First-principles data

We ran DFT-PBE on O on the N site in MoN [P3m1] (1/18 substitution) and found that its density of states within about 0.4 eV of the Fermi level is 0.531 states/eV per atom.

When GaAlNAs [P3m1] is calculated with r2SCAN+D3(BJ), the density of states within about 0.4 eV of the Fermi level is 0.053 states/eV per atom.

When Pt8Ge3Si5 [Pm] is calculated with MS2, the density of states within about 0.4 eV of the Fermi level is 0.267 states/eV per atom.

When neutral antisite Sn on the Zr sublattice in ZrTaSnSe6 [P3m1] (36-atom host supercell) is calculated with rev-vdW-DF2 (remark: doubtful), the density of states within about 0.4 eV of the Fermi level is 0.299 states/eV per atom.

When Bi substituting for Ta in Ta3CN2 [R32] (1 in 12) is calculated with DFT-PBEsol, the density of states within about 0.4 eV of the Fermi level is 0.305 states/eV per atom.

When Fe [Fm-3m] is calculated with DFT-PBEsol (remark: doubtful), the density of states within about 0.4 eV of the Fermi level is 1.645 states/eV per atom, the Drude plasma energy (mean over directions) is 8.531 eV and the resistivity times mean free path, ρλ (mean over directions) is 3.066 10⁻¹⁶ Ω m². As measured, Fe (Im-3m) has a plasma energy of 3.94 eV (from infrared Drude fit, optical).

We ran DFT (LDA) on HfTaTe4 [P2/m] and found that its density of states within about 0.4 eV of the Fermi level is 0.489 states/eV per atom.

We ran DFT-PBE on Bi2RuFeO6 [R3] (remark: not the ground state) and found that its density of states within about 0.4 eV of the Fermi level is 0.700 states/eV per atom, its spin polarisation near the Fermi level is 1.01 % and its largest spin moment on one atom is 3.453 μB.